Calculated properties

Experimentally, NW (phase not stated) has a work function of 5 eV. According to DFT-LDA, the (11-20) facet of δ-NW (slab thickness = 5.7 Å) has a work function of 4.52 eV.